Al₂O₃ film on the In₀.₅Ga₀.₅As(110) substrate, mean line of the regular In atoms inside the In0.5Ga0.5As in a stack; PBEsol on HSE06 geometries (remark: one small model of the interface; the alloy is an ordered stand-in); standard deviation over atoms of the initial-state In 3d shift 0.06 eV
a-HfO₂ on a-InGaZn₄O₇, mean line of the regular In atoms inside the amorphous InGaZn4O7 in a stack; PBEsol on HSE06 geometries (remark: one small model of the interface); standard deviation over atoms of the initial-state In 3d shift 0.20 eV
a-Al₂O₃ on a-In₃GaZn₂O₈, mean line of the regular In atoms inside the amorphous In3GaZn2O8 in a stack; PBEsol on HSE06 geometries (remark: one small model of the interface); standard deviation over atoms of the initial-state In 3d shift 0.25 eV